Computed values

polar orthorhombic (Pca21) HfO2 with Si on 6.25% of the cation sites, (001) film at 0% biaxial strain, one quasi-random Hf30Si2O64 cell, uniform polarization reversal with oxygen crossing the cation planes, through Pbcm | PBEsol (remark: not checked against measurements) | ferroelectric switching barrier: 200.1 meV per formula unit | E_reversed − E_initial (dopants fixed in place): 0.3 meV per formula unit | switched charge density along c divided by two (Ps): 80.5 μC/cm²
polar Pca2₁ phase of Hf0.5Zr0.5O2 with 6.25 cat.% Ga and compensating vacancies on 1.56% of O sites, (001) film, -3% biaxial strain, Hf15Zr15Ga2O63 SQS cell, homogeneous polarization switching via Pbcm with O crossing the cation planes | r2SCAN (remark: not checked against measurements) | ferroelectric switching barrier: 111.2 meV per formula unit | E_reversed − E_initial (dopants fixed in place): 9.8 meV per formula unit | switched charge density along c divided by two (Ps): 69.6 μC/cm²
vacancy-compensated Y-doped Pca2₁ ZrO2 (Y on 6.25% of cation sites, vacancies on 1.56% of O sites) with the dopants filling adjacent cation planes normal to b in turn, stress-free Zr30Y2O63 supercell, uniform polarization switching with interchange of the polar and nonpolar layers | r2SCAN (remark: not checked against measurements) | ferroelectric switching barrier: 27.9 meV per formula unit | E_reversed − E_initial (dopants fixed in place): 9.3 meV per formula unit | switched charge density along c divided by two (Ps): 46.0 μC/cm²
wurtzite AlN, stress-free, lowest unconstrained path found for polarization reversal in 48 formula units | HSE06 on r²SCAN+rVV10 geometries (remark: not checked against measurements) | ferroelectric switching barrier: 92.0 meV per formula unit
wurtzite GaN with Mg on 16.7% of the cation sites and Si on 16.7% of the cation sites, stress-free, one quasi-random Ga32Mg8Si8N48 cell, uniform polarization reversal through the layered hexagonal structure | r2SCAN (remark: not checked against measurements) | ferroelectric switching barrier: 432.9 meV per formula unit | E_reversed − E_initial (dopants fixed in place): 2.9 meV per formula unit | switched charge density along c divided by two (Ps): 133.9 μC/cm²
ferroelectric orthorhombic phase of HfO2 with 12.5% Ce on cation sites, the dopants in a cluster of adjacent sites, stress-free Hf28Ce4O64 supercell, uniform polarization switching through the Pbcm phase, oxygen passing through the cation planes | HSE06 on r²SCAN+rVV10 geometries (remark: not checked against measurements) | ferroelectric switching barrier: 193.0 meV per formula unit
wurtzite-type AlN with lutetium substituted on 16.7% of the cation sites, unstressed, one Al40Lu8N48 SQS, uniform polarity inversion across the flat-layer hexagonal state | LDA (remark: not checked against measurements) | ferroelectric switching barrier: 160.4 meV per formula unit | E_reversed − E_initial (dopants fixed in place): 2.6 meV per formula unit | switched charge density along c divided by two (Ps): 122.6 μC/cm²
wurtzite-type GaN with scandium substituted on 45.8% of the cation sites, unstressed, one Ga26Sc22N48 SQS, uniform polarity inversion across the flat-layer hexagonal state | LDA (remark: not checked against measurements) | ferroelectric switching barrier: 87.1 meV per formula unit | E_reversed − E_initial (dopants fixed in place): -1.8 meV per formula unit
polar Pca2₁ phase of ZrO2 with 6.25 cat.% Fe and compensating vacancies on 1.56% of O sites, zero stress, one Zr30Fe2O63 SQS supercell, best unconstrained minimum-energy path found for switching 32 f.u. | r²SCAN+rVV10 (remark: not checked against measurements) | ferroelectric switching barrier: 28.7 meV per formula unit
polar orthorhombic (Pca21) Hf0.5Zr0.5O2 with Al on 6.25% of the cation sites and compensating vacancies on 1.56% of the O sites, (001) film at -1% biaxial strain, one quasi-random Hf15Zr15Al2O63 cell, uniform polarization reversal with the polar and spacer layers swapping roles | r²SCAN+rVV10 (remark: not checked against measurements) | ferroelectric switching barrier: 39.9 meV per formula unit | E_reversed − E_initial (dopants fixed in place): 26.9 meV per formula unit | switched charge density along c divided by two (Ps): 45.1 μC/cm²
polar Pca2₁ phase of ZrO2 with 3.12 cat.% Ca and compensating vacancies on 1.56% of O sites, (001) film, -3% biaxial strain, Zr31CaO63 SQS cell, homogeneous polarization switching via Pbcm with O crossing the cation planes | r²SCAN+rVV10 (remark: not checked against measurements) | ferroelectric switching barrier: 101.9 meV per formula unit | E_reversed − E_initial (dopants fixed in place): -0.1 meV per formula unit | switched charge density along c divided by two (Ps): 63.2 μC/cm²
wurtzite-type Al0.67Sc0.33N with yttrium substituted on 12.5% of the cation sites, unstressed, one Al26Sc16Y6N48 SQS, uniform polarity inversion across the flat-layer hexagonal state | r²SCAN+rVV10 (remark: not checked against measurements) | ferroelectric switching barrier: 93.0 meV per formula unit | E_reversed − E_initial (dopants fixed in place): 8.6 meV per formula unit
polar orthorhombic ZrO2 doped with 6.25% Ce (cation-site basis), dopant-ordered by filling adjacent cation planes perpendicular to the Pca2_1 c axis in turn, stress-free Zr30Ce2O64 supercell, uniform polarization switching with interchange of the polar and nonpolar layers | r2SCAN (remark: not checked against measurements) | ferroelectric switching barrier: 29.3 meV per formula unit | E_reversed − E_initial (dopants fixed in place): -0.7 meV per formula unit | switched charge density along c divided by two (Ps): 48.6 μC/cm²
Zr-doped wurtzite Al0.75Sc0.25N with Zr on 12.5% of cation sites and charge-compensating vacancies on 4.17% of cation sites, unstressed, one Al28Sc12Zr6N48 SQS, uniform polarity inversion across the flat-layer hexagonal state | PBEsol (remark: not checked against measurements) | ferroelectric switching barrier: 50.7 meV per formula unit | E_reversed − E_initial (dopants fixed in place): 29.8 meV per formula unit | switched charge density along c divided by two (Ps): 86.1 μC/cm²
polar orthorhombic ZrO2 (space group 29) with a cation-site Ge fraction of 6.25%, uniform switching through the tetragonal structure, (111) film, ε_biax = -2%, one quasirandom Zr30Ge2O64 cell | r²SCAN+rVV10 (remark: not checked against measurements; the path passes a structure below both polar states) | ferroelectric switching barrier: 3.8 meV per formula unit
polar Pca2₁ phase of Hf0.5Zr0.5O2 with 3.12 cat.% Ca and compensating vacancies on 1.56% of O sites, film orientation (111), 0% biaxial strain, single quasi-random Zr16Hf15CaO63 supercell, lowest unconstrained path located for switching 32 formula units | LDA (remark: not checked against measurements) | ferroelectric switching barrier: 37.5 meV per formula unit
wurtzite-type AlN with yttrium substituted on 16.7% of the cation sites, film orientation (0001), biaxial strain 0%, one Al40Y8N48 SQS, switching path: uniform, via layered hexagonal | HSE06 on r²SCAN+rVV10 geometries (remark: not checked against measurements) | ferroelectric switching barrier: 390.7 meV per formula unit
polar Pca2₁ phase of HfO2 with 3.12 cat.% Ba and compensating vacancies on 1.56% of O sites, uniform switching through the tetragonal structure, (001) film, ε_biax = -2%, one quasirandom Hf31BaO63 cell | HSE06 on r²SCAN+rVV10 geometries (remark: not checked against measurements; the tetragonal structure is distorted) | ferroelectric switching barrier: 92.0 meV per formula unit
polar orthorhombic (Pca21) Hf0.5Zr0.5O2 with Ti on 6.25% of the cation sites, (111) film at -2% biaxial strain, one quasi-random Hf15Zr15Ti2O64 cell, uniform polarization reversal with the polar and spacer layers swapping roles | LDA (remark: not checked against measurements) | ferroelectric switching barrier: 47.4 meV per formula unit | E_reversed − E_initial (dopants fixed in place): -0.3 meV per formula unit | switched charge density along c divided by two (Ps): 61.6 μC/cm²
wurtzite-structure AlN containing 25 at.% magnesium and 12.5 at.% tantalum relative to total cations, film orientation (0001), biaxial strain -1%, one Al30Mg12Ta6N48 SQS, switching path: uniform, via layered hexagonal | r²SCAN+rVV10 (remark: not checked against measurements) | ferroelectric switching barrier: 296.5 meV per formula unit | E_reversed − E_initial (dopants fixed in place): -0.6 meV per formula unit | switched charge density along c divided by two (Ps): 127.8 μC/cm²
polar Pca2₁ phase of HfO2 with 3.12 cat.% Ca and compensating vacancies on 1.56% of O sites, biaxially strained (-1%) (001) film, single Hf31CaO63 SQS, coherent polarization reversal by exchange of the polar and nonpolar spacer layers | r²SCAN+rVV10 (remark: not checked against measurements) | ferroelectric switching barrier: 79.1 meV per formula unit | E_reversed − E_initial (dopants fixed in place): 21.1 meV per formula unit | switched charge density along c divided by two (Ps): 53.2 μC/cm²
wurtzite Al0.75Sc0.25N with P on 8.33% of the anion sites, stress-free, one quasi-random Al36Sc12P4N44 cell, uniform polarization reversal through the layered hexagonal structure | PBEsol (remark: not checked against measurements) | ferroelectric switching barrier: 173.6 meV per formula unit | E_reversed − E_initial (dopants fixed in place): 31.0 meV per formula unit | switched charge density along c divided by two (Ps): 103.6 μC/cm²
polar orthorhombic HfO2 (space group 29) with a cation-site Ce fraction of 3.12%, zero stress, one Hf31CeO64 SQS supercell, best unconstrained minimum-energy path found for switching 32 f.u. | HSE06 on r²SCAN+rVV10 geometries (remark: not checked against measurements) | ferroelectric switching barrier: 71.0 meV per formula unit
polar Pca2₁ phase of ZrO2 with 6.25 cat.% La and 6.25 cat.% Ta, zero stress, single Zr28La2Ta2O64 SQS cell, homogeneous polarization switching with polar and spacer layers interchanged | PBEsol (remark: not checked against measurements) | ferroelectric switching barrier: 28.5 meV per formula unit | E_reversed − E_initial (dopants fixed in place): -3.2 meV per formula unit | switched charge density along c divided by two (Ps): 52.4 μC/cm²
polar Pca2₁ phase of ZrO2 with 3.12 cat.% Ni and compensating vacancies on 1.56% of O sites, zero stress, one Zr31NiO63 SQS supercell, coherent switching path through the t-phase | r2SCAN (remark: not checked against measurements; probably an upper bound) | ferroelectric switching barrier: 38.2 meV per formula unit
wurtzite-type Al0.67Sc0.33N with indium substituted on 12.5% of the cation sites, zero stress, one Al26Sc16In6N48 SQS supercell, best unconstrained minimum-energy path found for switching 48 f.u. | r²SCAN+rVV10 (remark: not checked against measurements) | ferroelectric switching barrier: 76.3 meV per formula unit
ZrO2 in the polar orthorhombic Pca2_1 phase, (001) orientation, 0% biaxial strain, uniform P reversal, SA pathway (O across the cation planes) via Pbcm | r2SCAN (remark: not checked against measurements) | ferroelectric switching barrier: 145.5 meV per formula unit | switched charge density along c divided by two (Ps): 67.8 μC/cm²
polar orthorhombic ZrO2 (space group 29) with a cation-site Ti fraction of 6.25%, stress-free, one Zr30Ti2O64 SQS, homogeneous ferroelectric reversal, oxygen shifting across the cation planes via the Pbcm phase | r2SCAN (remark: not checked against measurements) | ferroelectric switching barrier: 131.1 meV per formula unit | E_reversed − E_initial (dopants fixed in place): 0.1 meV per formula unit | switched charge density along c divided by two (Ps): 71.0 μC/cm²
polar orthorhombic Hf0.5Zr0.5O2 (space group 29) with a cation-site Ce fraction of 6.25%, (111) film, +3% biaxial strain, Hf15Zr15Ce2O64 SQS cell, homogeneous polarization switching via Pbcm with O crossing the cation planes | r²SCAN+rVV10 (remark: not checked against measurements) | ferroelectric switching barrier: 168.6 meV per formula unit | E_reversed − E_initial (dopants fixed in place): -10.3 meV per formula unit | switched charge density along c divided by two (Ps): 76.1 μC/cm² | out-of-plane spontaneous polarization: 42.9 μC/cm²
polar orthorhombic (Pca21) Hf0.5Zr0.5O2 with Sc on 6.25% of the cation sites and compensating vacancies on 1.56% of the O sites, (001) film at -2% biaxial strain, one quasi-random Hf15Zr15Sc2O63 cell, uniform polarization reversal with the polar and spacer layers swapping roles | PBEsol (remark: not checked against measurements) | ferroelectric switching barrier: 52.9 meV per formula unit | E_reversed − E_initial (dopants fixed in place): 18.5 meV per formula unit | switched charge density along c divided by two (Ps): 55.9 μC/cm²
Hf0.5Zr0.5O2 in the polar orthorhombic Pca2_1 phase, uniform switching through the tetragonal structure, (001) film, ε_biax = +1%, one quasirandom Hf16Zr16O64 cell | LDA (remark: not checked against measurements) | ferroelectric switching barrier: 62.4 meV per formula unit | switched charge density along c divided by two (Ps): 53.7 μC/cm²
polar Pca2₁ phase of ZrO2 with 3.12 cat.% Mn and compensating vacancies on 1.56% of O sites, stress-free, one Zr31MnO63 SQS, homogeneous ferroelectric reversal, oxygen shifting across the cation planes via the Pbcm phase | PBEsol (remark: not checked against measurements) | ferroelectric switching barrier: 129.0 meV per formula unit | E_reversed − E_initial (dopants fixed in place): 0.0 meV per formula unit | switched charge density along c divided by two (Ps): 65.3 μC/cm²